First-principles data

According to DFT (r2SCAN), trigonal Ta2NbW3C3 (P3m1, no. 156) has a basal-plane resistivity due to electron-phonon scattering at 300 K of 13.72 μΩ-cm, a phonon-limited resistivity along the c axis at 300 K of 12.94 μΩ-cm, a λep of 0.372 and a 300 K electron mean free path of 8.935 nm.

At the DFT (r2SCAN) level, ScZrIn6 (P4/mmm) shows a basal-plane resistivity due to electron-phonon scattering at 300 K of 19.49 μΩ-cm, a phonon-limited resistivity along the c axis at 300 K of 16.47 μΩ-cm, a λep of 0.392 and a 300 K electron mean free path of 9.452 nm.

At the DFT (r2SCAN) level, tetragonal LaIr2Ga2 (I4/mmm, no. 139) shows a basal-plane resistivity due to electron-phonon scattering at 300 K of 33.97 μΩ-cm, a phonon-limited resistivity along the c axis at 300 K of 12.25 μΩ-cm, a λep of 0.332 and a 300 K electron mean free path of 7.629 nm.

At the DFT (r2SCAN) level, tetragonal PtV2Si2 (P4/mbm, no. 127) shows a basal-plane resistivity due to electron-phonon scattering at 300 K of 90.64 μΩ-cm, a phonon-limited resistivity along the c axis at 300 K of 65.35 μΩ-cm, a λep of 0.659 and a 300 K electron mean free path of 2.533 nm.

According to DFT (r2SCAN), Sc3IrIn2Al3 (P-62m) has a basal-plane resistivity due to electron-phonon scattering at 300 K of 24.34 μΩ-cm, a phonon-limited resistivity along the c axis at 300 K of 21.64 μΩ-cm, a λep of 0.199 and a 300 K electron mean free path of 11.01 nm.

At the DFT (r2SCAN) level, tetragonal Ti3TaIn2 (P4/mmm, no. 123) shows a basal-plane resistivity due to electron-phonon scattering at 300 K of 25.86 μΩ-cm, a phonon-limited resistivity along the c axis at 300 K of 260.2 μΩ-cm, a λep of 0.245 and a 300 K electron mean free path of 6.408 nm.

According to DFT (r2SCAN), tetragonal Hf2NbCN2 (I4/mmm, no. 139) has a basal-plane resistivity due to electron-phonon scattering at 300 K of 17.34 μΩ-cm, a phonon-limited resistivity along the c axis at 300 K of 74.86 μΩ-cm, a λep of 0.778 and a 300 K electron mean free path of 4.092 nm.

Experiment gives unstrained HfN (fcc, Fm-3m) a resistivity of 33 μΩ cm. At the DFT (r2SCAN) level, rock-salt HfN (+2% equibiaxial strain in (111), other strain components zero) shows a basal-plane resistivity due to electron-phonon scattering at 300 K of 19.51 μΩ-cm, a phonon-limited resistivity along the c axis at 300 K of 19.95 μΩ-cm, a λep of 1.094 and a 300 K electron mean free path of 3.568 nm.